Task: estimate the rev-vdW-DF2//r2SCAN+rVV10 result for the reaction O-H* + BCl3 → O-BCl2* + HCl (first ligand exchange) on amorphous InGaZnO4 with 6.9 OH per nm² (1.16 nm² cell) (remark: not checked against measurements; one patch of a glass that a learned potential made).
Answer: ΔE_rxn (separated reactants → separated products, best site found) -1.17 eV